{"compound": "GaN(10-10), with one NH2 on each top Ga and one H on each top N", "system": "reaction N-GaMe2* + NH2 → N-GaMe(NH2)* + Me (ligand's substitution by a radical; following N-H* + GaMe3 → N-GaMe2* + CH4; the grafted Ga is bonded to one N and one NH2 of the surface), 0.99 nm² cell", "method": "r2SCAN+rVV10", "R(Ga-N) in the transition-state geometry, new bond [Å]": 1.97, "TS bond length of the Ga–C bond that is cleaved [Å]": 2.74, "lower bound on the imaginary frequency of the transition state [cm-1]": 173}
{"compound": "H-covered AlN(000-1) surface", "system": "reaction GaCH3(g) + H* → GaH(CH3)* (insertion in a surface bond) at a surface N atom, θ_H = 0.75 ML, cell area 1.00 nm²", "method": "r2SCAN+rVV10", "R(Ga-N) in the transition-state geometry, new bond [Å]": 3.12, "R(Ga-H) in the transition-state geometry, new bond [Å]": 1.75, "TS bond length of the N–H bond that is cleaved [Å]": 1.59, "lower bound on the imaginary frequency of the transition state [cm-1]": 1015}